Calculated properties

Task: estimate the HSE06 result for the (100) surface of TaNbNi (Fddd) (3.8 Å film).
Answer: WF 4.34 eV

Task: estimate the N12 result for a thin (001)-oriented layer of GeIrSe (ca. 14 Å thick, in the ordered crystal's own setting, outermost Se sites occupied by Te).
Answer: WF 4.26 eV

Q: What does r2SCAN give for a thin (101)-oriented layer of Mg5Y (film thickness ca. 13 Å, Miller indices {301} in the underlying tetragonal lattice, Ca substitution at the outermost Mg positions)?
A: The WF is 2.92 eV.

Q: What does r2SCAN give for Ir3Y2Zr(10-10) (P63/mmc) (4.9 Å slab)?
A: The WF is 3.28 eV.

Q: What does r2SCAN give for Cu2GaTi3(110) (P4/mmm) (3.9 Å slab)?
A: The WF is 3.89 eV.

Q: What does HSE06 give for substitutional Zn on the In site in a sheet of In2Po5 (1 out of 10) (remark: doubtful)?
A: The WF is 5.08 eV.

Q: What does PBEsol give for a (110) film of MgZrZn2 (about 9 Å thick, with Li for the outermost Mg)?
A: The WF is 3.81 eV.

Q: What does PBEsol give for Au2Ga4Sr3(010) (C2/m) (9.0 Å slab)?
A: The WF is 3.28 eV.

Task: estimate the PBEsol result for PdSi2Zr2(100) (Immm) (7.6 Å slab).
Answer: WF 3.96 eV

Q: What does MS-PBEl give for Ag2Mg6Pt(10-10) (P-3m1) (8.1 Å slab) (remark: doubtful: the cells may differ in a second way, such as a distortion that only some of them made, so their differences needn't come from the stated change)?
A: The WF is 3.69 eV.

Q: What does vdW-DF give for Ni2Si6Ti(10-10) (P-3m1) (9.6 Å slab)?
A: The WF is 4.72 eV.

Q: What does SOGGA give for Al3Pt2Sr2(100) (C2/m) (4.9 Å slab) (remark: doubtful)?
A: The WF is 2.34 eV.